Computed values

r²SCAN+rVV10 gives the etch step (*Si)2(*SiH)GeH + F2(g) → (*Si)(*SiH)GeHF + *SiF (F2 breaking the Ge-Si back bond; Ge in place of the reacting Si atom) on Si(100)-(2×1), with one H on each dimer atom (1.18 nm² cell) a d(Ge–F) of the new bond in the product of 1.75 Å and a d(Si–F) of the new bond in the product of 1.63 Å.
r²SCAN+rVV10 predicts that one H2 molecule in x = 1.5 composition of a-SiOₓ modeled by Si44O66 (at the bottleneck of one simulation cell, within a ring of 8 Si and 6 O, centered 2.05 Å from the nearest atom of the unperturbed glass, shortest contact H···O 2.05 Å) (remark: the glass is a bond-switching model) has a jump length across the barrier of 6.5 Å, a maximum net displacement of a glass atom in the jump over the barrier of 0.0 Å, a diffusion barrier of that individual hop from its less stable site, with coarser settings of 0.60 eV and a ΔE‡ for that one hop from the deeper to the shallower site (coarser settings) of 0.62 eV.
PBEsol on rescaled r²SCAN geometries gives fluorine trapped by the titanium vacancy in titanium disilicide (Fddd, orthorhombic) (F coordinated by 1 Si and 1 Ti) (remark: not checked against measurements) a ZPE-uncorrected E_bind(F_i–vacancy) with attraction taken as positive of 1.91 eV and a F–vacancy binding energy (relative to interstitial F, positive for attraction, with r2SCAN ZPE correction) of 1.90 eV.
r2SCAN gives a Zn atom (bonded to 4 O; to 5 O without the defect; 2.37 Å from the defect) at an O vacancy holding two H (charge +2; as one H on metal and a hydroxyl; the missing O was bonded to 1 In, 1 Ga and 2 Zn; nearest metals Ga at 1.8 Å, Zn at 2.1 Å, In at 2.5 Å, Zn at 2.9 Å and Zn at 3.5 Å) in amorphous mixed oxide of indium, gallium and zinc in the atomic proportions 4:2:3 (remark: not checked against measurements; a learned potential made the glass; without the cell's charged background, about 0.2 eV higher per unit of positive charge; with the core hole its sign may differ) a Zn 1s binding energy shift in the initial-state approximation, relative to the Zn mean in the pristine film of 0.33 eV and a Zn 1s binding energy shift in the initial-state approximation, relative to the same atom without the defect of 0.46 eV.
r²SCAN+rVV10 + transition-state theory with a kT/h prefactor predicts that a two-Si-backed N dangling-bond trap near the Si3N4-on-Si(001) interface (0.5 Å into the amorphous Si3N4 from interface 2, total charge 0, reaction: N• + H2 → N-H + H) (remark: one path at one site in one model; the released atom ends up bonded, not free; a carrier stays in the bands, so the reacting atoms have another charge; not checked against measurements) has a log10 of the forward rate constant (s⁻¹) from the ZPE-corrected barrier at 125 °C of 10.7, a log10 of the forward rate constant (s⁻¹) from the ZPE-corrected barrier at 400 °C of 11.9, a log10(k_rev/s⁻¹) with zero-point energy correction at 125 °C of -5.4 and a log10(k_rev/s⁻¹) with zero-point energy correction at 400 °C of 2.3.
PBEsol ΔSCF on r²SCAN+rVV10 geometries gives a surface Ga atom (bonded to 4 O, and to N of the adsorbate; 0.7 Å below the adsorbate-free surface's top heavy atom) beside reacted ZrCp(NMe2)3 (turned into C11H24N3Zr (with H from the slab, on Ga and O)) on amorphous InGaZnO4 with 6.9 OH per nm² (coverage 0.86 per nm²) (remark: its lab check passed, but had no case like this; one small patch, and a learned potential made the glass; the surface is metastable, as it has a lower form; its calibration, in a metal, may not carry over; other products may be lower) a Ga 2p3/2 binding energy (referenced to the vacuum level of the adsorbate-free surface, calibrated to one measured line) of 1121.91 eV.
optB88-vdW//rev-vdW-DF2 gives the reaction CH2NH* → CH2* + NH* on Ru(0001) (remark: the same calculation in rev-vdW-DF2 missed its lab check) an activation energy (Ea) relative to the adsorbed reactant state of 1.15 eV and an Ea,app (from the gas-phase reactant) of -0.71 eV.
r²SCAN-D4//ωB97X-D3(BJ) predicts that the gas-phase dissociative electron attachment e⁻ + CuCl(CNMe) → Cu(CNMe) + Cl⁻ (CNMe: methyl isocyanide) (remark: not checked against measurements) has a reaction threshold energy from thermochemistry at 0 K of 1.73 eV.
r²SCAN on r²SCAN+rVV10 geometries gives an F atom (in ClF, which has no bond to the surface; bonded to Cl; accepting an H bond from O) of reacted ClF3 (split into ClF2 (on Hf) and F (on Hf)) on hydroxylated monoclinic HfO2(-111), with 2.3 terminal OH and 2.3 bridging OH per nm² (coverage 0.76 per nm²) (remark: other products may be lower; less sure, as electrons probably drifted into a level that the hole pulls down) a net Bader charge of the core-ionized fluorine atom, core-hole charge included of 0.09 e and a ΔN_Bader of the adsorbate (core-hole state minus ground state, overestimates charge transfer) of 0.28.
r²SCAN+rVV10 predicts that a 5-atom Ru cluster on TiN(111), with a full layer of O in the places of the next N, and H on one O in three (energetically preferred 3D or upright adsorption geometry) (remark: an idealized termination) has a shortest Ru-Ru bond length in the cluster of 2.23 Å, a d_min to surface O of 2.04 Å, a cluster charge by Bader (QTAIM) partitioning of 0.52 e, a total Hirshfeld spin moment of the cluster of 1.3 μ_B and a cluster/support interaction energy with the isolated cluster kept at its adsorbed geometry (positive for attraction) of 3.34 eV.
HSE06-D3(BJ)//r²SCAN+rVV10 predicts that the reaction SiHCl3(g) → SiHCl2* + Cl* (dissociative adsorption) at the two atoms of one dimer (bare Ge and bare Ge) on H-passivated Si0.75Ge0.25(001)-2×1, except at the reaction site, pseudomorphic to Si with −1.0% in-plane strain (2.36 nm² supercell) (remark: r2SCAN+rVV10 missed its lab check on barriers; one random arrangement of the alloy) has an activation barrier relative to the adsorbed state of 0.39 eV, an ETS relative to separated reactants of -0.15 eV, a reverse barrier of 1.77 eV and an effective energy barrier (largest climb from any state to any later state on the path) of 0.39 eV.
RPBE on rescaled r²SCAN geometries gives an extra O atom in amorphous Ta4N5 (mean over cells, most stable site half filled in equilibrium with ideal triplet O2 gas) (remark: not checked against measurements; a most stable site has a host atom moved to another place, and a lower one may have been missed; a learned potential made the glass) a common logarithm of the gas pressure p (bar) at 25 °C of -114.0, a common logarithm of the gas pressure p (bar) at 100 °C of -89.2 and a common logarithm of the gas pressure p (bar) at 400 °C of -45.3.